{"formula": "Si4 Ta1 Ti1", "sg": "Amm2, No. 38", "xc": "DFT-PBEsol", "electronic density of states near the Fermi level (within about 0.2 eV) [states/eV per atom]": 0.439, "ħω_p (directional average) [eV]": 4.149, "orientationally averaged ρλ figure of merit [10⁻¹⁶ Ω m²]": 13.69}
{"formula": "In2 Li1 Pd1", "sg": "Fm-3m, No. 225", "xc": "PBEsol+SOC", "electronic density of states near the Fermi level (within about 0.2 eV) [states/eV per atom]": 0.271}
{"formula": "ReSn2S2Se4", "sg": "P3m1", "xc": "DFT-HSE06", "electronic density of states near the Fermi level (within about 0.2 eV) [states/eV per atom]": 0.260}
{"formula": "Ca2LaAlN", "sg": "P4/mmm", "xc": "DFT (LDA)", "electronic density of states near the Fermi level (within about 0.2 eV) [states/eV per atom]": 1.005}